HSE06 run on kagome iron germanide, ruthenium-on-iron substitution (Ru_Fe), 1 in 18 finished: density of electronic states g(E) within roughly 0.4 eV on either side of the Fermi level = 0.338 states/eV per atom, degree of spin polarisation around E_F = 5.03 %, net magnetic moment of the simulation cell (spin only) = 41.45 μ_B, largest single-site spin moment (m_max) = 2.690 μ_B
MACE-MPA-0 (machine-learned potential) run on tetragonal Ag3CuAl3(1 1 0) slab (I4mm), 4.2 Å film finished: surface energy per unit area = 0.86 J/m²
revTPSS run on Ti2N2S (P63/mmc) finished: density of electronic states g(E) within roughly 0.4 eV on either side of the Fermi level = 0.054 states/eV per atom
PET-OMAD-S (machine-learned potential) run on orthorhombic CsO (cesium peroxide) (Cmce), (1 1 0) surface plane, 13.3 Å film finished: surface energy per unit area = 0.22 J/m²
r²SCAN run on monoclinic TaNb3Co6Cu2 (Cm), neutral copper on the niobium site (Cu_Nb) (next to 10 Co, 2 Cu, 3 Nb and 1 Ta), 36-atom cell finished: mean outward NN displacement Δr around the defect = -0.026 Å, largest displacement magnitude among host-lattice atoms = 0.209 Å
rev-vdW-DF2 run on monoclinic La3InO3 (C2/m) (remark: doubtful) finished: density of electronic states g(E) within roughly 0.4 eV on either side of the Fermi level = 0.311 states/eV per atom
PBE0 run on monoclinic Cd5ZnSeTe5 (Cm), neutral selenium self-interstitial (Se_i), 36-atom cell finished: calculated largest gap near E_F = 2.349 eV, calculated energy of the lowest unoccupied state relative to the highest occupied state = 2.349 eV
TASK run on BiIn2SbTe6, free-standing 2D crystal (remark: doubtful) finished: E_vac − E_VBM = 5.10 eV